Computed values

compound  symmetry  method  remark  net magnetic moment [μB per atom]
β-MoGe2  I4/mmm  DFT-r2SCAN  -  0.00
Cd3SeS2  Cmc2_1  r2SCAN+rVV10  -  0.00
Rb2SrMn4P4  Amm2  r2SCAN+rVV10  -  0.00
Y2AlGe2  Immm  DFT-r2SCAN  -  0.00
RuV2O6  Pc  r2SCAN+U  the magnetic order is undecided  0.22
NaNbTe2  R-3m  DFT-r2SCAN  -  0.00
Ca4SiO2  Pnma  DFT-r2SCAN  the magnetic order is undecided  0.10
Co2Sb2Se5  P2/m  r2SCAN+rVV10  the magnetic order is undecided  0.11
La2HfO4  C2/m  r2SCAN+rVV10  -  0.00
LuMn4Si3N  Cmcm  DFT-r2SCAN  -  1.13
Ba4LaTi5H6O9  R3m  DFT-r2SCAN  -  0.04
KLaRe2O6  Cmmm  DFT-HSE06  -  0.00